Computed values

compound & symmetry & system & observed & method & result \\
\hline
NiAl$_{3}$ & Pnma & - & Young's modulus = 143 GPa & r²SCAN & modulus of rigidity 74 GPa; modulus of elasticity 185 GPa \\
Fe$_{3}$Co$_{2}$Ir$_{3}$ & P4mm & (104) surface & - & r²SCAN & surface formation energy 2.40 J m⁻² \\
Sc$_{2}$Mg$_{12}$N$_{3}$ & P-3m1 & - & - & GGA-PBEsol & theoretical density 2.24 g/cm³; E$_{hull}$ (compound itself excluded from the hull) 25 meV per atom; N(E$_{F}$) 0.28 per eV per atom \\
KBa$_{3}$Ce$_{3}$PaAs$_{8}$ & R-3m & - & - & r²SCAN & bulk modulus B 54 GPa \\
SrCa$_{3}$Si$_{8}$ & P-3m1 & - & - & r²SCAN & modulus of rigidity 39 GPa; modulus of elasticity 97 GPa \\
Cs$_{2}$HgCdZnSnSb$_{4}$ & C222 & - & - & HSE & formation energy -0.27 eV per atom \\
Mn$_{3}$CrO$_{4}$ & Cmmm & - & - & r2SCAN+U & modulus of rigidity 62 GPa; modulus of elasticity 163 GPa \\
BaBe$_{3}$O$_{4}$ & P-62c & - & - & r²SCAN & bulk modulus B 144 GPa \\